Q: What does r2SCAN meta-GGA give for Y3AgAl3Sn2 in P-62m?
A: The mean atoms-in-molecules (AIM) charge on Y is 1.56 e, the mean atoms-in-molecules (AIM) charge on Ag is -1.82 e, the mean atoms-in-molecules (AIM) charge on Al is 0.35 e and the mean atoms-in-molecules (AIM) charge on Sn is -1.95 e.

Q: What does r2SCAN meta-GGA give for Y3Sc4Pd4 in Immm?
A: The mean atoms-in-molecules (AIM) charge on Y is 1.54 e, the mean atoms-in-molecules (AIM) charge on Sc is 1.34 e and the mean atoms-in-molecules (AIM) charge on Pd is -2.50 e.

Q: What does r2SCAN+rVV10 give for BaCaGeSe4 in P2_1/m?
A: The mean atoms-in-molecules (AIM) charge on Ba is 1.49 e, the mean atoms-in-molecules (AIM) charge on Ca is 1.53 e, the mean atoms-in-molecules (AIM) charge on Ge is 1.04 e and the mean atoms-in-molecules (AIM) charge on Se is -1.01 e.

Q: What does r2SCAN meta-GGA give for Mg3Ga4 in Immm?
A: The mean atoms-in-molecules (AIM) charge on Mg is 1.52 e and the mean atoms-in-molecules (AIM) charge on Ga is -1.14 e.

Task: estimate the r2SCAN meta-GGA result for YAg2 in Imma.
Answer: mean atoms-in-molecules (AIM) charge on Y 1.67 e and mean atoms-in-molecules (AIM) charge on Ag -0.84 e

Q: What does r2SCAN+rVV10 give for KNpTe2 in R-3m?
A: The mean atoms-in-molecules (AIM) charge on K is 0.79 e, the mean atoms-in-molecules (AIM) charge on Np is 1.68 e and the mean atoms-in-molecules (AIM) charge on Te is -1.24 e.

Task: estimate the r2SCAN meta-GGA result for TaNb4Ni4P4 in I4/m.
Answer: mean atoms-in-molecules (AIM) charge on Ta 0.73 e, mean atoms-in-molecules (AIM) charge on Nb 1.12 e, mean atoms-in-molecules (AIM) charge on Ni -0.09 e and mean atoms-in-molecules (AIM) charge on P -1.20 e

Q: What does r2SCAN+U give for SrCaCu2F8 in I-4?
A: The mean atoms-in-molecules (AIM) charge on Sr is 1.73 e, the mean atoms-in-molecules (AIM) charge on Ca is 1.71 e, the mean atoms-in-molecules (AIM) charge on Cu is 1.41 e and the mean atoms-in-molecules (AIM) charge on F is -0.78 e.

Q: What does r2SCAN meta-GGA give for MoMn3N in Pm-3m?
A: The mean atoms-in-molecules (AIM) charge on Mo is -0.15 e, the mean atoms-in-molecules (AIM) charge on Mn is 0.57 e and the mean atoms-in-molecules (AIM) charge on N is -1.58 e.

Q: What does r2SCAN meta-GGA give for Cd3In in Pm-3m?
A: The mean atoms-in-molecules (AIM) charge on Cd is 0.00 e and the mean atoms-in-molecules (AIM) charge on In is 0.00 e.

Task: estimate the r2SCAN meta-GGA result for CaY3Mg2 in P4/mmm.
Answer: mean atoms-in-molecules (AIM) charge on Ca 1.07 e, mean atoms-in-molecules (AIM) charge on Y 0.40 e and mean atoms-in-molecules (AIM) charge on Mg -1.14 e

Task: estimate the r2SCAN meta-GGA result for Ni5Ga3Ge2 in Cmcm.
Answer: mean atoms-in-molecules (AIM) charge on Ni -0.26 e, mean atoms-in-molecules (AIM) charge on Ga 0.37 e and mean atoms-in-molecules (AIM) charge on Ge 0.11 e

Task: estimate the r2SCAN meta-GGA result for TiNiZn in P-62m.
Answer: mean atoms-in-molecules (AIM) charge on Ti 1.36 e, mean atoms-in-molecules (AIM) charge on Ni -1.04 e and mean atoms-in-molecules (AIM) charge on Zn -0.33 e

Task: estimate the r2SCAN meta-GGA result for Pt14CuGa in Amm2.
Answer: mean atoms-in-molecules (AIM) charge on Pt -0.10 e, mean atoms-in-molecules (AIM) charge on Cu 0.42 e and mean atoms-in-molecules (AIM) charge on Ga 0.96 e

Task: estimate the r2SCAN meta-GGA result for NbZnGa in P4/nmm.
Answer: mean atoms-in-molecules (AIM) charge on Nb 0.85 e, mean atoms-in-molecules (AIM) charge on Zn -0.13 e and mean atoms-in-molecules (AIM) charge on Ga -0.72 e

Task: estimate the r2SCAN meta-GGA result for Pt2AuIn in I4/mmm.
Answer: mean atoms-in-molecules (AIM) charge on Pt -0.44 e, mean atoms-in-molecules (AIM) charge on Au -0.20 e and mean atoms-in-molecules (AIM) charge on In 1.08 e

Task: estimate the r2SCAN meta-GGA result for FePdCu in P2_1/m.
Answer: mean atoms-in-molecules (AIM) charge on Fe 0.55 e, mean atoms-in-molecules (AIM) charge on Pd -0.54 e and mean atoms-in-molecules (AIM) charge on Cu -0.01 e

Q: What does r2SCAN meta-GGA give for Zr6P2O in C2/m?
A: The mean atoms-in-molecules (AIM) charge on Zr is 0.92 e, the mean atoms-in-molecules (AIM) charge on P is -2.01 e and the mean atoms-in-molecules (AIM) charge on O is -1.48 e.

Task: estimate the r2SCAN meta-GGA result for Mg2CuAu4In in R-3m.
Answer: mean atoms-in-molecules (AIM) charge on Mg 1.64 e, mean atoms-in-molecules (AIM) charge on Cu 0.28 e, mean atoms-in-molecules (AIM) charge on Au -1.04 e and mean atoms-in-molecules (AIM) charge on In 0.60 e

Q: What does r2SCAN meta-GGA give for Sr2Zn5Si3 in P4mm?
A: The mean atoms-in-molecules (AIM) charge on Sr is 1.36 e, the mean atoms-in-molecules (AIM) charge on Zn is -0.06 e and the mean atoms-in-molecules (AIM) charge on Si is -0.80 e.

Q: What does r2SCAN+rVV10 give for K4LaAc3Te8 in R-3m?
A: The mean atoms-in-molecules (AIM) charge on K is 0.80 e, the mean atoms-in-molecules (AIM) charge on La is 1.78 e, the mean atoms-in-molecules (AIM) charge on Ac is 1.92 e and the mean atoms-in-molecules (AIM) charge on Te is -1.34 e.

Q: What does r2SCAN meta-GGA give for ZrNbNiP in P2_1/m?
A: The mean atoms-in-molecules (AIM) charge on Zr is 1.52 e, the mean atoms-in-molecules (AIM) charge on Nb is 1.05 e, the mean atoms-in-molecules (AIM) charge on Ni is -1.13 e and the mean atoms-in-molecules (AIM) charge on P is -1.44 e.

Q: What does r2SCAN meta-GGA give for La2RuIrGe4 in Amm2?
A: The mean atoms-in-molecules (AIM) charge on La is 1.58 e, the mean atoms-in-molecules (AIM) charge on Ru is -0.81 e, the mean atoms-in-molecules (AIM) charge on Ir is -1.26 e and the mean atoms-in-molecules (AIM) charge on Ge is -0.27 e.

Task: estimate the r2SCAN meta-GGA result for LaYRu2Si4 in Pm.
Answer: mean atoms-in-molecules (AIM) charge on La 1.46 e, mean atoms-in-molecules (AIM) charge on Y 1.70 e, mean atoms-in-molecules (AIM) charge on Ru -1.29 e and mean atoms-in-molecules (AIM) charge on Si -0.14 e